First-principles data

Pb₃CdSSe₃ (Imm2, no. 44), ultrathin sheet, 1L nanosheet by SCAN (remark: doubtful: it includes the strain energy of another functional's geometry) → formation energy per atom -0.49 eV/atom
Ir₂AuZn₃ (110) (P4/mmm, no. 123), film thickness 8.7 Å by r2SCAN+SOC → work function φ 5.02 eV
SrPd₆Sb₄ (P6̄m2, no. 187), K_Sr, substituted fraction x = 1/6 by PBEsol → D(E) averaged from about 0.4 eV below to about 0.4 eV above E_F 0.451 states/eV per atom
BaLaPt8B2 (P6/mmm), neutral C interstitial, 36-atom cell by PBEsol → D(E) averaged from about 0.4 eV below to about 0.4 eV above E_F 0.390 states/eV per atom